Calculated properties

| Compound | System | Method | Remark | Result |
|---|---|---|---|---|
| amorphous In-Ga-Zn oxide (In:Ga:Zn = 3:1:1) | O atom (neighbours Ga at 1.85 Å (which has 3 O), Ga at 1.89 Å (4 O), In at 2.24 Å (4 O); 2.6 Å from the defect) at an O vacancy with one H 3.0 Å away (charge 0; as H on metal; the missing O was bonded to 2 In, 1 Ga and 1 Zn; the metals nearest to the vacant site are In at 2.0 Å, In at 2.1 Å, In at 2.5 Å, Zn at 2.6 Å and Ga at 3.2 Å) | HSE06 on r2SCAN geometries | a learned potential made the glass; this form is never the stable one in HSE06 | net s spin on the atom (in its PAW sphere) 0.006 electrons; net p spin on the atom (in its PAW sphere) 0.042 electrons |
| low-density a-InGaZnO4 model with ρ = 5.24 g·cm⁻³ | Zn atom (neighbours O at 1.92, 1.92 and 1.96 Å; nearest metal Ga at 2.66 Å; 2.22 Å from the defect) at an O vacancy holding one H (charge 0; as H on metal; the missing O was bonded to 2 In and 2 Zn; nearest metals In at 2.0 Å, Zn at 2.2 Å, Zn at 2.2 Å, In at 2.2 Å and Ga at 2.7 Å) | HSE06 on r2SCAN geometries | a learned potential made the glass; it may ionize in a larger cell; this form is never the stable one in HSE06 | net s spin on the atom (in its PAW sphere) 0.039 electrons; net p spin on the atom (in its PAW sphere) 0.042 electrons; net d spin on the atom (in its PAW sphere) 0.032 electrons |
| amorphous In-Ga-Zn oxide (In:Ga:Zn = 2:3:1) | Zn atom (neighbours O at 1.92, 1.99, 2.05 and 2.45 Å; H at 1.72 Å; nearest metal Ga at 2.99 Å; 1.72 Å from the defect) at an O vacancy holding one H (charge 0; as H on metal; the missing O was bonded to 2 In, 1 Ga and 1 Zn; nearest metals In at 2.0 Å, Zn at 2.2 Å, Ga at 2.4 Å, In at 2.9 Å and Ga at 3.5 Å) | HSE06 on r2SCAN geometries | a learned potential made the glass; it may ionize in a larger cell; this form is never the stable one in HSE06 | net s spin on the atom (in its PAW sphere) 0.003 electrons; net p spin on the atom (in its PAW sphere) 0.005 electrons; net d spin on the atom (in its PAW sphere) 0.004 electrons |
| amorphous oxide of Ga and Zn in the atomic ratio 2:1 | H atom (neighbours Ga at 1.67 Å (which has 4 O), Zn at 1.86 Å (4 O); nearest O at 2.43 and 2.50 Å) at an O vacancy holding one H (charge 0; as H on metal; the missing O was bonded to 2 Ga and 2 Zn; nearest metals Ga at 1.8 Å, Ga at 2.0 Å, Zn at 2.1 Å, Zn at 2.7 Å and Zn at 2.8 Å) | r²SCAN | a learned potential made the glass; this form is never the stable one in HSE06 | net s spin on the atom (in its PAW sphere) 0.042 electrons |
| amorphous oxide of In and Ga in the atomic ratio 1:1 | O atom (neighbours Ga at 1.84 Å (which has 4 O), In at 2.05 Å (3 O), In at 2.19 Å (5 O); 1.9 Å from the defect) at an O vacancy with one H 3.4 Å away (charge 0; as H on metal; the missing O was bonded to 3 In and 1 Ga; the metals nearest to the vacant site are In at 1.6 Å, Ga at 2.2 Å, In at 2.3 Å, In at 3.3 Å and Ga at 3.6 Å) | r²SCAN | a learned potential made the glass; this form is never the stable one in HSE06 | net s spin on the atom (in its PAW sphere) 0.004 electrons; net p spin on the atom (in its PAW sphere) 0.073 electrons |
| amorphous oxide of Ga and Zn in the atomic ratio 5:1 | O atom (neighbours Ga at 1.81 Å (which has 3 O), Ga at 1.88 Å (4 O), Ga at 1.97 Å (5 O); 1.96 Å from the defect) at an O vacancy with one H 2.3 Å away (charge 0; as H on metal; the missing O was bonded to 3 Ga; the metals nearest to the vacant site are Ga at 1.6 Å, Ga at 1.7 Å, Ga at 1.9 Å, Zn at 3.2 Å and Ga at 3.3 Å) | r²SCAN | a learned potential made the glass; this form is never the stable one in HSE06 | net s spin on the atom (in its PAW sphere) 0.005 electrons; net p spin on the atom (in its PAW sphere) 0.080 electrons |
| a-In–Ga–Zn–O with cation ratio In:Ga:Zn = 1:3:2 | H atom (neighbours In at 1.80 Å (which has 4 O), Zn at 2.13 Å (4 O); nearest O at 2.49 and 2.62 Å) at an O vacancy with one H 2.4 Å away (charge 0; as H on metal; the missing O was bonded to 2 In, 1 Ga and 1 Zn; the metals nearest to the vacant site are In at 2.0 Å, In at 2.1 Å, Ga at 2.2 Å, Zn at 2.5 Å and Zn at 3.6 Å) | LAK on r2SCAN geometries | a learned potential made the glass; this form is never the stable one in HSE06 | net s spin on the atom (in its PAW sphere) 0.007 electrons |
| amorphous In-Ga oxide (In:Ga = 1:5) | Ga atom (neighbours O at 1.79, 1.88 and 1.90 Å; nearest metal Ga at 2.96 Å; 2.49 Å from the defect) with the most spin in its sphere at an O vacancy holding one H (charge 0; as H on metal; the missing O was bonded to 4 Ga; nearest metals Ga at 1.9 Å, Ga at 2.1 Å, Ga at 2.5 Å, Ga at 2.5 Å and Ga at 2.6 Å) | r²SCAN | a learned potential made the glass; it may ionize in a larger cell; this form is never the stable one in HSE06 | net s spin on the atom (in its PAW sphere) 0.128 electrons; net p spin on the atom (in its PAW sphere) 0.116 electrons; net d spin on the atom (in its PAW sphere) 0.009 electrons |
| amorphous Ga-Zn oxide (Ga:Zn = 1:2) | H atom (neighbours Zn at 1.64 Å (which has 2 O), Zn at 1.82 Å (3 O); nearest O at 2.62 and 2.69 Å) at an O vacancy holding one H (charge 0; as H on metal; the missing O was bonded to 4 Zn; nearest metals Zn at 1.5 Å, Zn at 1.6 Å, Zn at 1.8 Å, Zn at 2.4 Å and Zn at 3.5 Å) | r²SCAN | a learned potential made the glass; this form is never the stable one in HSE06 | net s spin on the atom (in its PAW sphere) 0.073 electrons |
| amorphous oxide of Ga and Zn in the atomic ratio 1:1 | Ga atom (neighbours O at 1.82, 1.83, 1.83 and 1.98 Å; nearest metal Ga at 3.00 Å; 4.38 Å from the defect) at an O vacancy with one H 3.2 Å away (charge 0; as H on metal; the missing O was bonded to 2 Ga and 1 Zn; the metals nearest to the vacant site are Ga at 1.6 Å, Zn at 1.7 Å, Zn at 2.6 Å, Ga at 3.1 Å and Ga at 3.2 Å) | LAK on r2SCAN geometries | a learned potential made the glass; this form is never the stable one in HSE06 | net s spin on the atom (in its PAW sphere) 0.001 electrons; net p spin on the atom (in its PAW sphere) 0.002 electrons; net d spin on the atom (in its PAW sphere) 0.001 electrons |
| glassy Ga2O3 | Ga atom (neighbours O at 1.82, 1.85, 1.86 and 1.87 Å; nearest metal Ga at 3.05 Å; 5.21 Å from the defect) at an O vacancy holding one H (charge 0; as H on metal; the missing O was bonded to 4 Ga; nearest metals Ga at 1.7 Å, Ga at 2.2 Å, Ga at 2.2 Å, Ga at 2.3 Å and Ga at 3.4 Å) | r²SCAN | a learned potential made the glass; this form is never the stable one in HSE06 | net s spin on the atom (in its PAW sphere) 0.005 electrons; net p spin on the atom (in its PAW sphere) 0.002 electrons; net d spin on the atom (in its PAW sphere) 0.001 electrons |
| a-In–Ga–Zn–O with cation ratio In:Ga:Zn = 4:1:1 | O atom (neighbours Ga at 1.81 Å (which has 3 O), In at 2.12 Å (6 O), In at 2.25 Å (5 O); 3.59 Å from the defect) at an O vacancy (charge +1; the missing O was bonded to 2 In, 1 Ga and 1 Zn; nearest metals Zn at 1.9 Å, Ga at 2.0 Å, In at 2.5 Å, In at 2.7 Å and Ga at 3.2 Å) | HSE06 on r2SCAN geometries | a learned potential made the glass; the structure isn't a minimum in HSE06; this form is never the stable one in HSE06 | net s spin on the atom (in its PAW sphere) 0.004 electrons; net p spin on the atom (in its PAW sphere) 0.074 electrons |
| amorphous Ga-Zn oxide (Ga:Zn = 1:5) | Zn atom (neighbours O at 1.93, 1.97 and 2.04 Å; nearest metal Zn at 2.75 Å; 2.04 Å from the defect) at an O vacancy holding one H (charge 0; as H on metal; the missing O was bonded to 4 Zn; nearest metals Zn at 2.0 Å, Zn at 2.0 Å, Zn at 2.1 Å, Zn at 2.3 Å and Zn at 3.5 Å) | HSE06 on r2SCAN geometries | a learned potential made the glass; it may ionize in a larger cell; this form is never the stable one in HSE06 | net s spin on the atom (in its PAW sphere) 0.071 electrons; net p spin on the atom (in its PAW sphere) 0.059 electrons; net d spin on the atom (in its PAW sphere) 0.008 electrons |